Computed values

1. In2Zr4BC (P-3m1, No. 164): MACE-MPA-0 (machine-learned potential) compression modulus 109 GPa
2. HgNaCs2F6 (Fm-3m, No. 225), external pressure of 4 GPa: MS2 (remark: doubtful: the average over energy may be far from the value at the Fermi level itself, and can even change the other way) mean density of states in a window of roughly ±0.2 eV centred on EF 0.832 states/eV per atom
3. GaCaSi (Imma, No. 74): PET-OMAD-S (machine-learned potential) mean atomic volume 19 Å³/atom
4. Sc3Ir2Cu (Cmmm): MACE-MPA-0 (machine-learned potential) lowest optical phonon frequency at Γ (imaginary shown as negative) 43.09 cm-1
5. Al2In2PSbAs2 (Pm, No. 6): HSE03+SOC mean atomic volume 26 Å³/atom
6. CoNi3Nb2 (R-3m, No. 166), external pressure of 7.5 GPa: r2SCAN (remark: without LO-TO splitting) highest phonon wavenumber at q = 0 (without LO–TO splitting) 412 cm-1
7. AgRu4Nb3 (I4/mmm, No. 139): HISS mean atomic volume 15 Å³/atom
8. Nb2Cu3 (Immm): r2SCAN E_form 0.1 eV atom⁻¹
9. zinc-blende InN, +2.4% isotropic strain within the (001) plane: PET-OMAD-S+D3(BJ) (machine-learned potential) strain energy 6.697 meV atom⁻¹, direction-averaged in-plane stress σip (positive for tension) 2.802 GPa
10. GaCoCuSc (F-43m, No. 216): HSE06 (remark: doubtful: a missing or small moment may come from starting with too little spin, or none) compression modulus 133 GPa
11. AlInSc2N4 (Pm, No. 6), -1% axial strain in the [010] direction: DSH calculated band gap Eg 3.4 eV
12. ZnMgLi2N2 (R3m, No. 160): PBEsol on HSE06 bands+SOC μn (directional avg., T = 300 K) 600.9 cm²/Vs, mobility of electrons within the basal plane at T = 300 K 600.2 cm²/Vs, electron mobility μe in the c direction at 300 K 602.3 cm²/Vs, hole mobility at 300 K averaged over x, y and z 42.39 cm²/Vs, hole drift mobility μp (⊥ c, T = 300 K) 52.55 cm²/Vs, μh,c (300 K) 22.06 cm²/Vs
13. BiCu2CsCl6 (R-3, No. 148): LDA lowest optical phonon frequency at Γ (imaginary shown as negative) 10.88 cm-1
14. AgK2SbO4 (I-4, No. 82), +2% isotropic strain within the (001) plane: vdW-DF3-opt2 strain energy 3.350 meV atom⁻¹, direction-averaged in-plane stress σip (positive for tension) 1.631 GPa
15. GeSi5C2 (P3m1, No. 156): AM05 (remark: doubtful: it includes the strain energy of another functional's geometry) E_form 0.4 eV atom⁻¹
16. In3Al2Sb5 (Cm): HSE06 mean atomic volume 33 Å³/atom
17. AuAg2Hf (I4/mmm, No. 139): WC lowest optical phonon frequency at Γ (imaginary shown as negative) 109.5 cm-1
18. CsKZrF6 (P312): PBEsol lowest optical phonon frequency at Γ (imaginary shown as negative) 30.79 cm-1, relative permittivity εr (electronic contribution, averaged over directions) 1.944, static refractive index n(0) averaged over directions 1.394, double refraction (ne − no) -0.023
19. YPO2F2 (P-4m2): LDA mean atomic volume 12 Å³/atom
20. PdLaAs (F-43m, No. 216): AM05 (remark: without LO-TO splitting) highest phonon wavenumber at q = 0 (without LO–TO splitting) 157 cm-1
21. Pb4SSe2Te (P4mm, No. 99): HSE06 calculated minimum direct band gap 0.650 eV
22. NaCuC2 (P4/mmm): r2SCAN+D4 mean atomic volume 17 Å³/atom
23. ZnCa2Sr (P4/mmm, No. 123): r2SCAN density 2.685 g/cm³, average nearest-neighbor distance ⟨dNN⟩ 3.356 Å, a-axis lattice constant 3.806 Å, cell length c 9.956 Å, ⟨d⟩ from the Zn site to its 8 NNs 3.205 Å
24. AuPtNb2 (I4/mmm, No. 139): N12 mean density of states in a window of roughly ±0.2 eV centred on EF 0.697 states/eV per atom, mean Fermi velocity ⟨vF⟩ 5.438 10⁵ m/s